Calculated properties

InGa3P2Sb2 in P3m1, on the lattice of InAl3P2Sb2
functional: DFT (PBEsol)
minimum optical phonon frequency ω_min at the Γ point (imaginary modes negative): 36.92 cm⁻¹

AlGa4InSb6 in P3m1, no. 156, -4.5% uniaxial strain parallel to [11-20]
functional: HSE06 hybrid DFT
calculated direct band gap: 0.317 eV
E(ε) − E(0): 17.38 meV per atom
axial stress under uniaxial loading (tensile positive): -4.268 GPa

GaMg3Sr2 in R-3m, no. 166
functional: PET-OMat-S (machine-learned potential)
maximum phonon frequency at Γ (simulation cell): 280.4 cm⁻¹

AlV5 in Cmmm, no. 65, cell parameters taken from Nb5Al
functional: r2SCAN meta-GGA
near-Fermi-level density of states (DOS, window half-width ≈ 0.2 eV): 1.336 states/eV per atom

BeCu2GeSe4 in I-42m
functional: SOGGA
ΔE_f: -0.31 eV per atom

Ti2ZrHfSi4 in Pm, no. 6
functional: mBEEF
calculated energy band gap: 0.00 eV

AlCu2Mo in P4mm, no. 99
functional: HSE03
calculated energy band gap: 0.00 eV

HfLiCsF6 in P312, no. 149
functional: SevenNet-0 (machine-learned potential)
minimum optical phonon frequency ω_min at the Γ point (imaginary modes negative): 43.95 cm⁻¹

W3Ti2Ta in P4/mmm, no. 123
functional: TPSS
ΔE_f: 0.03 eV per atom

Au3Ca2Si in R-3m, no. 166
functional: PET-MAD-S 1.6 (machine-learned potential)
stiffness matrix element C44: 25.69 GPa
Poisson's ratio (Voigt–Reuss–Hill average): 0.319
isotropic aggregate V_P: 3.495 km s⁻¹
transverse acoustic velocity v_T in polycrystalline form: 1.803 km s⁻¹
Debye temperature derived from elastic moduli: 221.0 K

Sn2CaK2S4 in C2/m, no. 12, +3.6% biaxial (100) strain at constant perpendicular cell length
functional: MGGAC
calculated direct band gap: 1.623 eV

HfZr2Cu in P4/mmm, -0.8% biaxial strain in the (001) plane
functional: r2SCAN meta-GGA
minimum optical phonon frequency ω_min at the Γ point (imaginary modes negative): 96.26 cm⁻¹

In3GaSbAs3 in Amm2
functional: HSE06 hybrid DFT
calculated energy band gap: 0.38 eV

InScN2 in P4/nmm, no. 129
functional: DFT (PBEsol)
minimum optical phonon frequency ω_min at the Γ point (imaginary modes negative): 114.8 cm⁻¹

Ta2La5O12 in C2/m, no. 12
functional: WC
remark: doubtful: it includes the strain energy of another functional's geometry
ΔE_f: -3.41 eV per atom

VZrO4 in Pc, no. 7
functional: DFT-LDA
magnetic moment: 0.17 μ_B/atom